Q: What does r²SCAN+rVV10 with HSE06 band edges give for cubic NaCl (100)/rock-salt LiI (100)?
A: The valence band offset of NaCl with respect to LiI is -1.76 eV and the conduction band offset of NaCl with respect to LiI is -0.0382 eV.